DFT results

When double perovskite Sr2CaWO6 (space group P2_1/c) is calculated with rev-vdW-DF2, the formation energy per atom is -3.01 eV/atom.